Simulation summary

[optB86b-vdW on r2SCAN geometries] TaN in P-62m, Os on N's site, rich limits set by the pure elements or spontaneous vacancies, ignoring other compounds (remark: not checked against measurements; may not be converged with the cell's size): Os impurity formation energy in the Ta-rich limit, referenced to bulk Os = 6.06 eV, Os impurity formation energy in the N-rich limit, referenced to bulk Os = 8.74 eV
[r2SCAN meta-GGA] vanadium mononitride in P-6m2, cadmium interstitial (Cd(i)) (remark: not checked against measurements; a structure wasn't relaxed in its final electronic state; it pushes an atom of V off its site): E_sol(Cd) vs. bulk Cd = 15.97 eV
[RPBE on r2SCAN geometries] Ti3SiC2 in P63/mmc, interstitial Ga (remark: not checked against measurements; it pushes an atom of Si off its site): E_sol(Ga) vs. bulk Ga = 1.14 eV
[optB86b-vdW on r2SCAN geometries] TaSi2 in P6222, Bi on Si's site, rich limits set by the pure elements or spontaneous vacancies, ignoring other compounds (remark: not checked against measurements): Bi impurity formation energy in the Ta-rich limit, referenced to bulk Bi = 2.60 eV, Bi impurity formation energy in the Si-rich limit, referenced to bulk Bi = 3.28 eV
[r2SCAN+rVV10 on rescaled r2SCAN geometries] WC in P-6m2, S trapped at a vacancy of C, S next to 6 W and 8 C, including the vacancy's formation, S taken from S2 gas, removed C referred to the pure element (remark: not checked against measurements): solution energy without ZPE correction = 0.02 eV, solution energy with zero-point vibrational energy (ZPVE) evaluated at the r2SCAN level = 0.09 eV
[PBEsol on rescaled r2SCAN geometries] ruthenium aluminide in Pm-3m, iodine interstitial (I(i)), most stable site, I taken from HI with release of H2 (remark: not checked against measurements; the lowest interstitial has a host atom off its site, which may take a high barrier to reach; the small cell strains the interstitial, raising its energy): solution energy without ZPE correction = 7.85 eV, solution energy with zero-point vibrational energy (ZPVE) evaluated at the r2SCAN level = 7.87 eV
[RPBE on r2SCAN geometries] rhodium aluminide in Pm-3m, rhodium-site gallium (Ga(Rh)) (remark: not checked against measurements): Ga impurity formation energy, referenced to bulk Ga and bulk Rh = 3.13 eV
[rev-vdW-DF2 on r2SCAN+rVV10 geometries] amorphous GeSe2, one CO molecule, at one cell's lowest site, centred 3.29 Å from the nearest atom of the undisturbed glass, closest contact C to Se 3.41 Å (remark: not checked against measurements; a learned potential made the glass): solution energy E_sol (gas-phase reference, negative = bound) = -0.25 eV